Simulation summary

r2SCAN meta-GGA gives the (110) facet of Fe4Ge (I4/m) (8.7-Å-thick slab) (remark: doubtful: it includes the strain energy of another functional's geometry) a surface formation energy of 2.73 J m⁻².
DFT (PBEsol) gives Li substituting for Ge in Ge2N2O (Cm) (1 in 12) a net spin magnetisation per cell of 3 μB and a largest atomic spin magnetic moment of 0.544 μB.
MS0 gives the (110) surface of HfZrAg (P4/mmm) (9.0 Å film) a density of states within about 0.2 eV of the Fermi energy of 1.253 states/eV per atom.
PBEsol+DMFT predicts that V3MnRe2Co3Pt3 (P-1) has a long-time d-shell moment in the paramagnet (maximum over sites) of 3.038 μB and a largest instantaneous d-shell magnetic moment of 3.334 μB.
PET-OMAD-S+D3(BJ) (machine-learned potential) predicts that the (11-20) facet of MgCd4S2Te3 (R3m) (4.4-Å-thick slab) has a surface formation energy of 0.44 J m⁻².
HSE06 hybrid DFT predicts that an In dopant on an Ag site (next to 12 Ag) in Ag2Al (P4/nmm) (1 in every 16 substituted) (remark: doubtful) has a density of states within about 0.4 eV of the Fermi energy of 0.316 states/eV per atom.
r2SCAN meta-GGA predicts that Cu9Al2In (Immm) has a volume of 12.7 Å³/atom.
DFT-LDA gives a (100)-oriented film of CuZn2Al (ca. 9 Å thick, in the ordered crystal's own setting) a WF of 4.63 eV.
r²SCAN+rVV10 predicts that a sheet of SrGe2As2 (R-3m) (1 layer) has an ionisation energy of 4.64 eV.
HSE06 hybrid DFT gives HgZn2Te3 (Imm2) a computed VBM–CBM gap of 1.27 eV.
HSE06 hybrid DFT gives HfTi3V2Ta4C10 (Pm) a density of states within about 0.4 eV of the Fermi energy of 0.252 states/eV per atom and an alloy formation enthalpy from the R3m parent compounds Ti2VTa2C5 and Hf2VTa2C5 of 9.017 meV per atom.
HSE06 hybrid DFT predicts that the (110) surface of Ti5CN4 (I4/mmm) (8.4 Å film) has a computed VBM–CBM gap of 0.00 eV.
HSE06 hybrid DFT gives a Br dopant on an As site (6-fold site) in tungsten diarsenide (C2/m) (x_Br = 12.5%) a density of states within about 0.4 eV of the Fermi energy of 0.276 states/eV per atom.
HSE06 hybrid DFT gives a B dopant on a C site (6-fold site) in CsC (Pnma) (1 in every 16 substituted) a unit cell dimension a of 9.711 Å, a unit-cell edge length b of 5.060 Å, a lattice parameter c of 10.45 Å, a ⟨d_NN⟩ at the dopant site of 1.383 Å and a change in average atomic volume of 0.900 %.
PBEsol+SOC predicts that the (001) facet of uranium antimonide (Fm-3m) (9.1-Å-thick slab) has a WF of 3.72 eV.
HSEsol gives Sr4Mg3Al (P4/mmm) a density of states within about 0.4 eV of the Fermi energy of 0.654 states/eV per atom.